Compound  Space group  Case  Functional  Remark  Result
α-cristobalite SiO₂(101) with a single-silanol density of 4.9 nm⁻²  -  band of the Si-O stretch of OH bonded to Si (the higher in wavenumber of 2 such; one mode per cell) at the reacting site after the step O-Ru(C5H5)(CO)2* + H2O → O-Ru(OH)(CO)2* + CpH (earlier: RuCpEt(CO)2 binds at O-H and loses Et as C2H6), supercell cross-section 1.6 nm²  DFT (PBEsol)  not checked against measurements; the product may have lower forms  IIR per cell (E ⊥ surface) 36 km/mol
cubic yttrium(III) oxide  Ia-3  vacancy–N defect pair (Vac_Y–N_O), charge -1, spin 1/2, on the Y site with 6 O at a mean 2.28 Å, about C1 symmetry, nucleus: O with 1 N at 1.38 Å and 2 Y at 2.37 to 2.44 Å, 1.38 Å from the atom with the most spin  HSE06 hybrid DFT  this charge is never the stable one  Np↑ − Np↓ in the atom's PAW sphere 0.163 electrons
reaction Rh(MeCp)(chd)* + O* → Rh(chd)* + cyclo[C(CH3)(O)CHCHCHCH]* on Rh(111) precovered with 7.6 O per nm²  -  1.57 nm² cell, chd: 1,3-cyclohexadiene  r²SCAN+rVV10//rev-vdW-DF2  the same calculation in rev-vdW-DF2 missed its lab check on clean surfaces' barriers; includes a transfer of charge that depends on the cell, and is probably overstated; the layer has a lower arrangement that the search missed; the barrier may be too high, as the path starts above the reactants' lowest state; the layer rearranges into a higher form than its reference, and a lower one may exist; the search may have missed a lower arrangement of the layer; the path may rise further; only an estimate, as no saddle converged; the slab's lower magnetic state isn't used  transition-state energy relative to the separately adsorbed reactants 1.58 eV
clean (101) face of TiO₂ in the anatase structure  -  surface Ti atom (bonded to 5 O, and to N of the adsorbate; 0.4 Å below the adsorbate-free surface's top heavy atom) beside the adsorbed product of the step SiH3* → SiH2* + H* (earlier: SiH3(NiPr2) dissociates at its bond to NiPr2), adsorbate coverage of 0.86 per nm²  PBEsol ΔSCF on r²SCAN+rVV10 geometries  its lab check passed, but had no case like this; its calibration, in a metal, may not carry over; the product may have lower forms; less sure for a transition metal in a compound  EB(Ti 2p3/2) (adsorbate-free surface E_vac = 0, calibrated to one experimental line) 462.40 eV
C-site vacancy close to the SiO₂/4H-SiC interface, model 3 with SiO₂ on both polar faces  -  SiO₂ on silicon-face (0001) 4H-SiC, site in the SiC 6.4 Å away from interface 1, with 4 nearest-neighbour Si  HSE06 hybrid DFT  one site in one model  net spin moment, q = 0 0.00 μ_B; shortest Si-Si distance across the vacancy in charge state 0 2.67 Å
scission of surface-bound COOH into surface-bound CO and OH on the Hf/N termination of HfN(100)  -  -  harmonic transition-state theory on optB88-vdW//rev-vdW-DF2  the same calculation in rev-vdW-DF2 missed its lab check on barriers  log10 of the forward rate coefficient in s⁻¹ at 200 °C 8.7; log10 of the forward rate coefficient in s⁻¹ at 300 °C 9.4; log10 of the forward rate coefficient in s⁻¹ at 400 °C 9.9; log10 of the reverse rate constant in s⁻¹ at 300 °C, per site at unit coverages 0.0
surface obtained by adding 21.2 H atoms per nm² to bare W(110)  -  recoil ejection of H from the surface, topmost H, bonded to 2 W atoms of the slab, initial velocity along the outward normal, 0.85 nm² supercell, T = 0 K  r²SCAN molecular dynamics  this method missed its lab check on differences between elements' cohesive energies; from the kinematics of one elastic head-on hit from behind, so not a sputtering threshold  lowest helium-ion bombardment energy capable of producing the threshold recoil 4.52 eV; lowest neon-ion bombardment energy capable of producing the threshold recoil 16.0 eV; lowest argon-ion bombardment energy capable of producing the threshold recoil 30.3 eV; lowest krypton-ion bombardment energy capable of producing the threshold recoil 61.9 eV; lowest xenon-ion bombardment energy capable of producing the threshold recoil 96.1 eV; threshold electron energy for knock-on ejection 1.34 keV
amorphous SiO2 on amorphous InGaZnO4 (model 2)  -  O atom (bonded to 1 H at 0.99 Å, 1 Zn at 1.98 Å and 1 In at 2.01 Å; bonded to the added H; 0.9 Å into the amorphous InGaZnO4 from the interface) at a Ga vacancy with added H (charge 0; 1.3 Å into the amorphous InGaZnO4 from the interface) in a stack  PBEsol ΔSCF on HSE06 geometries  atoms' shifts narrowly missed their lab check; one small model of the interface; includes a wider rearrangement of the stack; atoms move off their sites  O 1s chemical shift relative to the same atom in the absence of the defect 0.54 eV; O 1s binding-energy shift excluding final-state screening, vs. the same atom with no defect 0.07 eV; final-state contribution to the O 1s core-level shift relative to the same atom without the defect 0.47 eV
bare Cu(111) slab  -  O atom (bonded to 3 Cu of the surface) of the adsorbed product of the step MoO2Cl2 → MoOCl2* + O*, adsorbate coverage of 1.14 per nm²  PBEsol ΔSCF on r²SCAN+rVV10 geometries  not checked against measurements; not fully relaxed in its magnetic state; the product may have lower forms  O 1s BE shift (after adding the work function of the surface without adsorbates, reference: O attached to Mo in MoO₂Cl₂ vapor) -4.48 eV
adsorbate-free Al(111) surface  -  ordered monolayer of the thiol C11H22S (R-SH → RS* + ½ H2, R = undec-10-enyl), molecular coverage 4.84 nm⁻², 1 per periodic cell  optB88-vdW on rev-vdW-DF2 geometries  not checked against measurements; a thicker slab binds a little more weakly  grafting energy per molecule from the vapour onto the ungrafted surface (favourable when negative) -2.35 eV
fluorine incorporated in place of oxygen in an amorphous oxide of In, Ga and Zn in the atomic ratio 1:3:2  -  averaged across sites  HISS  a learned potential made the glass; not checked against measurements  Fermi level, counted upwards from the conduction band minimum, at which the ion takes two electrons and parts into a neutral O vacancy and a distant ion (charge +1) -0.09 eV
alpha-aluminium oxide  -  C–C defect pair (C_O–C_Al), charge 0, spin 1/2, about C1 symmetry, nucleus: O with 4 Al at 1.83 to 2.00 Å, 2.6 Å from the atom with the most spin  HSE06 hybrid DFT  -  smallest-magnitude principal value of the ¹⁷O hyperfine tensor -21.6 MHz; intermediate-magnitude principal value of the ¹⁷O hyperfine tensor -21.7 MHz; oxygen-17 hyperfine interaction tensor eigenvalue farthest from zero -48.8 MHz; A_iso^core(¹⁷O) 6.93 MHz
clean (100) facet of MgO  -  etch step *Mg + *OH + HCl(g) → *Mg-Cl + H2O(g) (HCl turning OH into H2O; once the site has reacted with 1 HCl), supercell cross-section 1.41 nm²  rev-vdW-DF2//r²SCAN+rVV10  not checked against measurements; a higher saddle may lie on the way; includes a rearrangement after desorption  overall Ea (max. rise from any state to a later one, incl. desorption) 1.26 eV
H interstitial near the SiO₂–Si(111) interface  -  on the a-SiO₂ side, 0.1 Å from interface 1, bonds to Si: 2 at charge +1, 1 at charge -1  HSE06 hybrid DFT  one site in one model  net spin moment, q = +1 0.00 μ_B; H–Si bond length, the shortest bond of the H atom, in charge state +1 1.631 Å; IAO-based partial atomic charge on H at total charge +1 -0.13 e
α-gallia  -  substitutional B impurity at the Ga site (B_Ga), off-centre B configuration, q = +4, n_def = 1 × 10^20 cm^-3, phonon–electron scattering omitted, directional avg.  HSE06 (partly with r²SCAN force constants) + T-matrix and Boltzmann transport  the same calculation in r2SCAN missed its lab check on dopants that give free carriers; the defect's scattering is probably a little low; rough, as an atom is too loosely held to be harmonic  lattice thermal conductivity κL at room temperature including only the force-constant perturbation of the defect 8.34 W/mK
bilayer of GaSe-type GaInS2 (S-In-Ga-S from the bottom) on HfSe2 midway between AbC AbbA and AbC BccB stacking  -  stacking notation starts at the bottom, capitals mark anions, common in-plane lattice imposed on the layers  HSE06-D3(BJ) on r²SCAN+rVV10 geometries  not checked against measurements  electrostatic potential jump from the vacuum below to the vacuum above 389.3 mV